{"formula": "VSiB", "sg": "Cmcm", "xc": "r²SCAN", "formation energy per atom [eV atom⁻¹]": -0.60}
{"formula": "Hg4ScF5", "sg": "Cmmm", "xc": "rev-vdW-DF2", "formation energy per atom [eV atom⁻¹]": -2.09}
{"formula": "Tl3V5O14", "sg": "P31m", "xc": "r²SCAN", "formation energy per atom [eV atom⁻¹]": -2.24}
{"formula": "Na3Li5Si2O8", "sg": "C2/c", "xc": "r²SCAN", "formation energy per atom [eV atom⁻¹]": -2.46}
{"formula": "BaMg4", "sg": "I4/mmm", "xc": "r²SCAN", "formation energy per atom [eV atom⁻¹]": 0.03}
{"formula": "CaAlSi", "sg": "Cmcm", "xc": "r²SCAN", "formation energy per atom [eV atom⁻¹]": -0.36}
{"formula": "Mg2Ir3Al", "sg": "P6_3/mmc", "xc": "r²SCAN", "formation energy per atom [eV atom⁻¹]": -0.51}
{"formula": "RbTiF5", "sg": "C2/m", "xc": "r²SCAN", "formation energy per atom [eV atom⁻¹]": -3.56}
{"formula": "CaTeBrF", "sg": "P4/nmm", "xc": "r2SCAN+rVV10", "formation energy per atom [eV atom⁻¹]": -2.45}
{"formula": "thortveitite (Sc2Si2O7)", "sg": "C2/m", "xc": "r²SCAN", "formation energy per atom [eV atom⁻¹]": -3.44}
{"formula": "LiCuSn", "sg": "P6_3/mmc", "xc": "GGA-PBEsol", "formation energy per atom [eV atom⁻¹]": -0.23}
{"formula": "PbSnI4", "sg": "P21/m", "xc": "HSE06+D3", "formation energy per atom [eV atom⁻¹]": -0.56}
{"formula": "Li2PtP", "sg": "P6_3/mmc", "xc": "GGA-PBEsol", "formation energy per atom [eV atom⁻¹]": -0.73}
{"formula": "Ba2InNbO6", "sg": "Fm-3m", "xc": "r²SCAN", "formation energy per atom [eV atom⁻¹]": -2.90}
{"formula": "WFeGe", "sg": "F-43m", "xc": "r²SCAN", "formation energy per atom [eV atom⁻¹]": 0.04}
{"formula": "SrCoGe", "sg": "P4/nmm", "xc": "r2SCAN+rVV10", "formation energy per atom [eV atom⁻¹]": -0.36}